Sr2Ca4Te3Se3 (C2/m)
functional: r2SCAN
average distance from Te to its 6 nearest neighbors: 3.193 Å
average distance from Se to its 6 nearest neighbors: 3.092 Å

TlYTeS (C2/m, No. 12)
functional: PBEsol
average distance from Te to its 6 nearest neighbors: 3.184 Å
average distance from S to its 6 nearest neighbors: 3.010 Å